Simulation summary

Calculations on Zr4NiGa [I422] with optB88-vdW (remark: doubtful: it includes the strain energy of another functional's geometry) yield a ΔH_f of -0.38 eV atom⁻¹.

Calculations on La2Pt8NiPd [P-6m2] with LAK (remark: doubtful: it includes the strain energy of another functional's geometry) yield a ΔH_f of -0.76 eV atom⁻¹.

With DFT-LDA, we obtain for a (110)-oriented film of Zr2Al3 (thickness ≈ 9 Å, indexed as {210} in the underlying cubic cell) a density of states within about 0.2 eV of the Fermi energy of 0.798 states/eV per atom.

Calculations on Co2PdNi [I-4m2] with r²SCAN yield a ΔH_f of 0.03 eV atom⁻¹.

Calculations on a sheet of ZrS2I2 [C2/m] (1 layer) with TASK yield a theoretical E_g^dir of 2.174 eV.

With M08-HX, we obtain for Ta substituting for vanadium in NiVO4 [Imma] (1 out of 6) a theoretical maximum bandgap in the neighbourhood of the Fermi energy of 5.291 eV, a theoretical energy of the lowest unoccupied state relative to the highest occupied state of 5.291 eV, a total spin moment per cell of 6 Bohr magnetons and a largest atomic spin magnetic moment of 0.943 Bohr magnetons.

With MACE-MPA-0 (machine-learned potential), we obtain for TaNi [P4/nmm] a cell volume per atom of 14.5 A^3/atom.

Calculations on Zn substituting for Al in Ti3Al [I4/mmm] (1 in 9) with r2SCAN+SOC yield a ΔE_sub of 0.58 eV.

Calculations on a neutral H interstitial defect in Ba2Pt6SnGe [C2/m] (cell size N_atoms = 30) with GGA-PBEsol yield a density of states within about 0.4 eV of the Fermi energy of 0.354 states/eV per atom.

With HISS, we obtain for the (0 1 0) Hf2TiMoN2 surface [Amm2] (slab thickness = 14.9 Å) a theoretical band gap of 0.00 eV.

Calculations on MoSiC2 [R3m] with r²SCAN yield a lattice parameter a of 3.106 Å, a cell length c of 16.69 Å, a density ρ of 5.290 g/cm³, a mean distance to the closest neighbouring atom of 1.929 Å and a shortest interatomic distance of 1.872 Å.

With r²SCAN, we obtain for a neutral Sn-site vacancy in Nb4SnC2S [P-6m2] (vs. pure elements, 32 atoms/cell) (remark: doubtful) a ΔE_f of 1.55 eV.

Calculations on a neutral B interstitial defect in V2Al [I4/mmm] (cell size N_atoms = 27) with vdW-DF-cx yield a density of states within about 0.4 eV of the Fermi energy of 0.882 states/eV per atom.

Calculations on the (1 1 0) Ru2AuAl3 surface [P4/mmm] (slab thickness = 8.7 Å) with r2SCAN+SOC yield a density of states within about 0.2 eV of the Fermi energy of 0.366 states/eV per atom.

With r2SCAN+SOC, we obtain for Hf substituting for Lu in trigonal LuH3 (1 out of 6) a theoretical energy of the lowest unoccupied state relative to the highest occupied state of 0.000 eV.

With BEEF-vdW, we obtain for the (1 0 1) V3B2 surface [P4/mbm] (slab thickness = 9.2 Å) a theoretical band gap of 0.00 eV. When bulk V3B2 (P4/mbm) is measured, the band gap is 0 eV (metallic, no gap).